formula, symmetry, system, method, result, observed
Ti2PdPtZn2In2, P-4m2, -, HSE06, density of states N(E) averaged over approximately E_F ± 0.2 eV 0.363 states/eV per atom, -
intermetallic MgY2Rh2, #71, under 6 GPa pressure, optPBE-vdW, density of states N(E) averaged over approximately E_F ± 0.2 eV 0.525 states/eV per atom, -
intermetallic MoRu2Ni2, #107, [001]–[110] shear strain: +4.5%, PBEsol, density of states N(E) averaged over approximately E_F ± 0.2 eV 1.182 states/eV per atom; total energy per atom referenced to zero strain 14.51 meV/atom; shear stress component 8.187 GPa, -
intermetallic MoIrNiZn, #119, -, r2SCAN, "density of states N(E) averaged over approximately E_F ± 0.2 eV 0.725 states/eV per atom; mean Fermi velocity ⟨v_F⟩ 2.771 10⁵ m/s; ħω_p (directional average) 4.025 eV; ħω_p,ab 4.466 eV; c-axis unscreened plasma energy 2.949 eV; direction-averaged ρλ 10.87 10⁻¹⁶ Ω m²", -
intermetallic W2IrRu, #123, -, optB88-vdW, density of states N(E) averaged over approximately E_F ± 0.2 eV 0.782 states/eV per atom; mean Fermi velocity ⟨v_F⟩ 5.525 10⁵ m/s, -
iron silicide Fe3Si, #225, "[001] axis strained by -2.4%, remaining dimensions unchanged", LDA+SOC, density of states N(E) averaged over approximately E_F ± 0.2 eV 1.060 states/eV per atom; maximum local spin moment 2.378 μ_B; max. abs. orbital moment on a single atom 0.051 μ_B, "unstrained Fe3Si (DO3, Fm-3m): ordered moment 2.3 μB (for Fe, B site, neutron diffraction)"
HgPSb, #8, uniaxial strain ∥ [010]: +1.6%, r2SCAN+D3(BJ), density of states N(E) averaged over approximately E_F ± 0.2 eV 0.108 states/eV per atom; total energy per atom referenced to zero strain 1.188 meV/atom; axial stress under uniaxial loading (tensile positive) 0.761 GPa, -
hafnium zirconium titanium nitride HfZr2TiN2, #6, -, MS1, density of states N(E) averaged over approximately E_F ± 0.2 eV 0.456 states/eV per atom, -
intermetallic Mg2AuAg, #225, -, PBEsol, density of states N(E) averaged over approximately E_F ± 0.2 eV 0.268 states/eV per atom; mean Fermi velocity ⟨v_F⟩ 12.78 10⁵ m/s; polycrystalline shear modulus in the Voigt-Reuss-Hill approximation 32.94 GPa; VRH Young's modulus 87.43 GPa; elastic stiffness constant C11 102.2 GPa; elastic stiffness constant C12 75.50 GPa, -
neodymium scandium silicide NdScSi, #139, -, HSE06, density of states N(E) averaged over approximately E_F ± 0.2 eV 0.821 states/eV per atom; spin polarisation of the electronic states near the Fermi level 84.92 %; maximum local spin moment 3.488 μ_B, -
intermetallic Sc2RuMg, #123, under 1.5 GPa pressure, r2SCAN, density of states N(E) averaged over approximately E_F ± 0.2 eV 0.483 states/eV per atom; mean Fermi velocity ⟨v_F⟩ 3.659 10⁵ m/s, -
intermetallic Ca2PdNiZn, #44, (001) in-plane biaxial strain of +1.5%, HSE12s, density of states N(E) averaged over approximately E_F ± 0.2 eV 0.353 states/eV per atom; total energy per atom referenced to zero strain 2.540 meV/atom; direction-averaged in-plane stress σ_ip (positive for tension) 1.322 GPa, -